Calculated properties

WC gives trigonal Ir2Ni [P-3m1, #164] (constrained to the Co2Ni lattice) a density of states within about 0.2 eV of the Fermi level of 0.966 states/eV per atom and a mean Fermi velocity of 5.008 10⁵ m/s.
LDA (VWN) predicts that Ru3Ge2 [P-6m2] (remark: doubtful: the average over energy may be far from the value at the Fermi level itself, and can even change the other way) has a density of states within about 0.2 eV of the Fermi level of 1.192 states/eV per atom.
r²SCAN+rVV10 predicts that trigonal InBNP [P3m1, #156] has a density of states within about 0.2 eV of the Fermi level of 0.339 states/eV per atom.
DFT (r2SCAN) predicts that cubic Cd3SiO [Pm-3m, #221] (remark: doubtful) has a density of states within about 0.2 eV of the Fermi level of 0.329 states/eV per atom.
DFT (PBE) gives hexagonal TaW4CN4 [P-6m2, #187] a density of states within about 0.2 eV of the Fermi level of 0.380 states/eV per atom.
DFT (PBEsol) gives monoclinic Ta2W2Mo3 [C2/m, #12] ((001) biaxial strain, ε = -0.8%) a density of states within about 0.2 eV of the Fermi level of 0.444 states/eV per atom, an energy relative to the unstrained cell of 2.797 meV/atom and a mean in-plane stress, positive in tension of -3.272 GPa.
DFT (PBE) predicts that MnP-type PdSn has a density of states within about 0.2 eV of the Fermi level of 0.234 states/eV per atom.
DFT-LDA gives PtCoSi2 [Pmc21] a density of states within about 0.2 eV of the Fermi level of 0.236 states/eV per atom.
DFT-LDA predicts that trigonal VSnSe4 [P-3m1, #164] has a density of states within about 0.2 eV of the Fermi level of 0.465 states/eV per atom, a spin polarisation near the Fermi level of 60.85 % and a largest spin moment on one atom of 1.179 μB.
DFT-LDA gives α-gallium ((001) biaxial strain, ε∥ = -3.6%, ε⊥ = 0) a density of states within about 0.2 eV of the Fermi level of 0.187 states/eV per atom.
MS2 predicts that tetragonal Ca2PdO2Cl2 [I4/mmm, #139] (constrained to the Ca2CuO2Cl2 lattice) (remark: doubtful) has a density of states within about 0.2 eV of the Fermi level of 0.080 states/eV per atom.
revPBE gives FeAuNi2 [Pmma] a density of states within about 0.2 eV of the Fermi level of 0.879 states/eV per atom, a spin polarisation near the Fermi level of -59.11 % and a largest spin moment on one atom of 3.064 μB.